SiH3SiH2 adsorbed on the silicon-terminated (112) face of tetragonal MoSi2 already covered with 14.5 fluorine atoms per square nanometer, supercell area of 1.24 nm²; rev-vdW-DF2 (remark: the surface itself rearranges; the layer rearranges into a higher form than its reference, and a lower one may exist; an adsorbed state may be short-lived; the layer has a lower arrangement that the search missed; may include a further rebuilding of the surface); nearest-neighbor distance from adsorbate Si to surface Si 2.43 Å; largest Si-H bond length inside the adsorbate 1.50 Å; intra-adsorbate Si–Si bond length 2.35 Å
SiHF2/ZrSi2(021) (c < a < b setting, Si-terminated); rev-vdW-DF2; nearest-neighbor distance from adsorbate Si to surface Si 2.30 Å; d(Si_ads–Zr_surf), shortest 2.96 Å; d(H_ads–Zr_surf), shortest 2.14 Å; internal F-Si bond length of the adsorbate 1.60 Å; internal Si-H bond length of the adsorbate 1.56 Å
SiH2* on Si-terminated Mo3Si(110) precovered with 14.8 Si*/nm², supercell area of 1.35 nm²; rev-vdW-DF2 (remark: the surface itself rearranges; an adsorbed state may be short-lived; the layer has a lower arrangement that the search missed); nearest-neighbor distance from adsorbate Si to surface Si 2.35 Å; internal Si-H bond length of the adsorbate 1.50 Å